DFT results

Task: estimate the r2SCAN+D3(BJ) result for ScRhPtSn intermetallic (space group I-4m2).
Answer: volume 16.6 Å³ per atom

Q: What does MACE-MPA-0 (machine-learned potential) give for a neutral Cr-on-Au antisite in CrPd4Au4 (space group I4/mmm) (27-atom cell, from the pure elements) (remark: not the ground state)?
A: The defect formation energy is 0.42 eV.

Q: What does hybrid DFT (HSE06) give for a (11-20) slab of TaRuGe (tantalum ruthenium germanide) (space group P-6m2) (t_film = 4.3 Å)?
A: The theoretical band gap is 0.00 eV.

Task: estimate the DFT (r2SCAN) result for Mn substituting for Cu in Cu2ZnSnSe4 (space group I-42m) (1 in 8) (remark: doubtful: the moment doesn't fit the electron count, so bands are partly filled on this k-mesh).
Answer: net spin moment of the cell 4.519 μB and largest spin moment on one atom 4.356 μB

Q: What does hybrid DFT (HSE06) give for Vac_In× (site 1 of 2) in CsKIn₂I₄ (cesium potassium indium iodide) (space group P2/m) (supercell of 32 atoms)?
A: The theoretical widest gap near the Fermi level is 2.789 eV, the theoretical gap between filled and empty levels is 0.000 eV, the net spin moment of the cell is 1 μB and the largest spin moment on one atom is 0.078 μB.

Q: What does DFT (PBEsol) give for a (001) film of MnSi2 (about 15 Å thick, with Sn for the outermost Si)?
A: The density of states within about 0.2 eV of the Fermi level is 0.554 states/eV per atom, the spin polarisation near the Fermi level is 48.30 % and the largest spin moment on one atom is 0.623 μB.

Task: estimate the DFT (PBEsol) result for Co3PtPd2 (space group C2/m).
Answer: longitudinal speed of sound in a polycrystal 5.245 km/s, transverse speed of sound in a polycrystal 2.659 km/s and elastic Debye temperature 379.4 K

Task: estimate the DFT (PBEsol) result for the (101) surface of BaIr2Sn2 (space group I4/mmm) (4.2 Å film).
Answer: surface energy 0.96 J/m²

Task: estimate the hybrid DFT (HSE06) result for Al_Zn in La₂ZnPtO₆ (lanthanum zinc platinum oxide) (space group C2/m) (1/4 substitution).
Answer: theoretical widest gap near the Fermi level 1.862 eV, theoretical gap between filled and empty levels 0.018 eV, net spin moment of the cell 1 μB and largest spin moment on one atom 0.310 μB

Q: What does hybrid DFT (HSE06) give for Asᵢ× in In₇PAs₄Sb₂ (space group P1) (supercell of 28 atoms)?
A: The theoretical widest gap near the Fermi level is 0.264 eV and the theoretical gap between filled and empty levels is 0.000 eV.

Q: What does DFT (r2SCAN) give for Na_Hg× in CsNaHgTe₂ (cesium sodium mercury telluride) (space group I-4m2) (45-atom supercell, referenced to the pure elements)?
A: The defect formation energy is -0.48 eV.

Task: estimate the DFT (PBEsol) result for a (010) slab of FeSb₂ (iron antimonide) (space group Pnnm) (t_film = 6.4 Å).
Answer: net moment 0.48 μB per atom

Task: estimate the hybrid DFT (HSE06) result for a neutral Ga vacancy (site 7 of 8) in Ga4N3As (space group Pm) (32-atom cell).
Answer: density of states within about 0.4 eV of the Fermi level 0.078 states/eV per atom

Task: estimate the DFT (r2SCAN) result for Bᵢ× in MoSi (molybdenum silicide) (space group P4/nmm) (supercell of 32 atoms).
Answer: largest shift of a host atom 0.254 Å

Task: estimate the DFT (r2SCAN) result for VIn4 (space group Im-3m).
Answer: density of states within about 0.4 eV of the Fermi level 0.503 states/eV per atom, spin polarisation near the Fermi level -52.24 % and largest spin moment on one atom 1.052 μB

Task: estimate the PET-MAD-S 1.6 (machine-learned potential) result for CsHBr₂ (space group I4/mcm).
Answer: energy of formation -1.29 eV per atom

Q: What does DD-r2SCANH give for a neutral H vacancy in CsAlH2 (space group Cmcm) (64-atom cell)?
A: The theoretical widest gap near the Fermi level is 1.963 eV, the theoretical gap between filled and empty levels is 1.963 eV, the net spin moment of the cell is 1 μB and the largest spin moment on one atom is 0.133 μB.

Task: estimate the DFT (PBEsol) result for a (100) slab of ZrRhAg₂ intermetallic (space group I4/mmm) (t_film = 3.8 Å).
Answer: surface energy 1.78 J/m²

Task: estimate the DFT (PBEsol) result for a (010) slab of La₃Au₂As₄ (lanthanum gold arsenide) (space group C2/m) (t_film = 8.4 Å).
Answer: work function 3.95 eV

Q: What does DFT (PBEsol) give for ScZr₁₂Al₃ intermetallic (space group P4/mmm)?
A: The density of states within about 0.4 eV of the Fermi level is 1.046 states/eV per atom.

Q: What does HISS give for SrSnS₃ (strontium tin sulfide) (space group Cmcm)?
A: The theoretical widest gap near the Fermi level is 1.505 eV and the theoretical gap between filled and empty levels is 1.505 eV.

Task: estimate the DFT (r2SCAN) result for ordered HgSe₀.₂₅S₀.₇₅ (space group Cm).
Answer: shear modulus (Hill average) 13.91 GPa, Young's modulus (Hill average) 38.49 GPa, energy of mixing from HgSe and HgS in the P63mc structure 4.457 meV/atom, Poisson's ratio (Hill average) 0.383, longitudinal speed of sound in a polycrystal 3.122 km/s and transverse speed of sound in a polycrystal 1.358 km/s

Q: What does DFT (r2SCAN) give for ordered Mg₀.₇₅Hg₀.₂₅Te (space group P-43m)?
A: The bulk modulus is 38 GPa.

Task: estimate the r2SCAN+rVV10 result for a (10-11) slab of Pd₂Ni₂Zn₃ intermetallic (space group R-3m) (t_film = 3.5 Å).
Answer: work function 4.38 eV

Task: estimate the EAM (force field) result for Co₂PdNi₃ intermetallic (space group C2/m).
Answer: shear modulus (Hill average) 62.46 GPa, Young's modulus (Hill average) 167.0 GPa, Poisson's ratio (Hill average) 0.337, longitudinal speed of sound in a polycrystal 5.193 km/s, transverse speed of sound in a polycrystal 2.575 km/s and elastic Debye temperature 378.3 K

Q: What does DFT (r2SCAN) give for Ga₄SeS₃Te₂ (space group Cm)?
A: The volume is 26.8 Å³ per atom.

Q: What does rMS-RPBEl give for the (111) surface of Cu3Sn (space group Pm-3m) (4.4 Å film) (remark: doubtful: it includes the strain energy of another functional's geometry)?
A: The surface energy is 0.80 J/m².

Q: What does DFT (r2SCAN) give for Pb_Ga in NiGa₂O₄ (nickel gallium oxide) (space group I4₁/amd) (1/8 substitution)?
A: The net spin moment of the cell is 7.209 μB.

Q: What does vdW-DF-cx give for a (11-20) slab of Pb₂CdSnSe₄ (lead cadmium tin selenide) (space group R3m) (t_film = 10.5 Å) (remark: doubtful: it includes the strain energy of another functional's geometry)?
A: The surface energy is 0.53 J/m².

Q: What does BLYP+D3(BJ) give for a neutral Ag vacancy (site 3 of 3) in Ag2SnSe3 (space group Fdd2) (24-atom cell, from the pure elements) (remark: doubtful: it includes the strain energy of another functional's geometry)?
A: The defect formation energy is -0.01 eV.

Q: What does DFT-LDA give for InGa4Al (space group C2/m) (remark: doubtful: it includes the strain energy of another functional's geometry)?
A: The energy of formation is 0.07 eV per atom.

Q: What does vdW-DF2 give for a neutral Li vacancy in LiRuBi2O6 (space group P21/c) (40-atom cell, from the pure elements) (remark: not the ground state; doubtful: it includes the strain energy of another functional's geometry)?
A: The defect formation energy is 4.33 eV.